DFT results

## bare W(110), MoCl5 adsorbed on a full inhibitor layer of thiophene (bound by thiophene → C4H4S*; 2.7 per nm²), less one molecule per cell,, 1.48 nm² cell
optB88-vdW//r2SCAN+rVV10 results
remark: not checked against measurements
E$_{ads}$ of the molecule (negative = bound): -4.03 eV

## the gas-phase reaction TiEtCl3 → TiEtCl2 + Cl
ωB97M-V//PBE0-D3(BJ) results
bond-breaking enthalpy at 298 K: 396.5 kJ/mol
ΔG (298 K, 1 bar): 355 kJ/mol
ΔG (500 K, 1 bar): 327 kJ/mol
ΔG (700 K, 1 bar): 299 kJ/mol